Simulation summary

Na2BrF8 in C2/m
functional: DFT (r2SCAN)
hole effective density of states (Nv) at 300 K: 1.9e+21 cm^-3
separation of the two highest valence bands in the VBM spin channel: 0.00 eV
magnitude of the VBM offset between spin channels: 0.00 eV

Zr3Mo in P4/mmm
functional: DFT (r2SCAN)
interband imaginary permittivity ε″ at 0.5 eV: 83
interband imaginary permittivity ε″ at 0.75 eV: 66
interband imaginary permittivity ε″ at 1 eV: 27
interband imaginary permittivity ε″ at 1.25 eV: 24
interband imaginary permittivity ε″ at 1.5 eV: 23
interband imaginary permittivity ε″ at 2 eV: 18

SrCu2Ga3 in P6/mmm
functional: DFT (r2SCAN)
colour parameter L*: 82
CIELAB a*: 4
b* coordinate in CIELAB colour space: 3
CIELAB chroma: 5

Cs3CrO4 in C2
functional: r2SCAN+U
energy separation between the spin-up and spin-down valence band maxima: 2.44 eV
spin splitting between the conduction band edges: 0.80 eV

CuAl3 in P42/n
functional: DFT (r2SCAN)
Cu 3d partial density of states at the Fermi level per eV per Cu atom: 0.075
Al 3p partial density of states at the Fermi level per eV per Al atom: 0.24

VWP2 in Pmc21
functional: DFT (r2SCAN)
ρλ along the worst axis: 36.9 ×10⁻¹⁶ Ω m²

Ho(SO4)(OH) in P21/c
functional: hybrid DFT (HSE06)
remark: 4f levels left out
computed band gap: 7.69 eV

VSiTe in P4/nmm
functional: r2SCAN+rVV10
average V Bader charge: 1.03 e
average Si Bader charge: -0.42 e
average Te Bader charge: -0.61 e